Computed values

tetragonal Zn9V2Lu (I41/amd) by DFT-PBE → net magnetic moment μ 0.00 μ_B/atom
Bi2RuFeO6 (R3) by vdW-DF-cx → net magnetic moment μ 0.52 μ_B/atom
monoclinic lithium iridate (Li2IrO3) (C2/m), +3% [001] uniaxial strain by AM05 → net magnetic moment μ 0.17 μ_B/atom
LaMnO3 (R-3c) by RPBE → net magnetic moment μ 0.80 μ_B/atom
NiMn6SnO12 (Cm) by DFT-r2SCAN → net magnetic moment μ 1.10 μ_B/atom
tetragonal OsK2I5Br (I4mm) by DFT-r2SCAN → net magnetic moment μ 0.22 μ_B/atom
ilmenite-type manganese metastannate by TASK → net magnetic moment μ 0.00 μ_B/atom
cubic Pt3V (Pm-3m), biaxial ε∥ = -1.5%, (111) plane by WC → net magnetic moment μ 0.32 μ_B/atom [measured: unstrained Pt3V (Cu3Au type, Pm-3m): saturation moment per atom 0.0253 μB (atomically ordered)]
hexagonal manganese bismuth (MnBi) (P63/mmc) by revTPSS → net magnetic moment μ 1.74 μ_B/atom [measured: saturation moment per atom 1.9 μB (NiAs type)]
EuPbTi2O6 (P4/mmm) by revTPSS → net magnetic moment μ 0.68 μ_B/atom
tetragonal NiAgTlF4 (I4mm) by LDA+U → net magnetic moment μ 0.29 μ_B/atom
monoclinic Ti2CoLiF11 (C2/m) by PBE+U → net magnetic moment μ 0.20 μ_B/atom